DFT results

## freestanding (101)-oriented ZrO<sub>2</sub> thin film 8 cation layers thick, cut from the ferroelectric orthorhombic Pca2_1 phase, polar axis c, with 2 H2O taken up on each face per 37 Å² cell
r²SCAN+rVV10 results
remark: not checked against measurements; it may have no barrier to the lower form; only metastable
spacing between cation layers 1 and 2 (counted from the polarization's positive face): 1.557 Å
spacing between cation layers 2 and 3 (counted from the polarization's positive face): 1.926 Å
spacing between cation layers 3 and 4 (counted from the polarization's positive face): 1.815 Å
spacing between cation layers 4 and 5 (counted from the polarization's positive face): 1.860 Å
spacing between cation layers 5 and 6 (counted from the polarization's positive face): 1.842 Å
spacing between cation layers 6 and 7 (counted from the polarization's positive face): 1.900 Å

## freestanding (011)-oriented HfO<sub>2</sub> thin film 8 cation layers thick, cut from the ferroelectric orthorhombic Pca2_1 phase, polar axis c, at +1.5% biaxial strain, with 1 × (OH⁻ added on the positive face and H⁺ added on the negative face) per 38 Å² cell
r²SCAN+rVV10 results
remark: not checked against measurements
spacing between cation layers 1 and 2 (counted from the polarization's positive face): 1.352 Å
spacing between cation layers 2 and 3 (counted from the polarization's positive face): 1.958 Å
spacing between cation layers 3 and 4 (counted from the polarization's positive face): 1.692 Å
spacing between cation layers 4 and 5 (counted from the polarization's positive face): 1.809 Å
spacing between cation layers 5 and 6 (counted from the polarization's positive face): 1.705 Å
spacing between cation layers 6 and 7 (counted from the polarization's positive face): 1.857 Å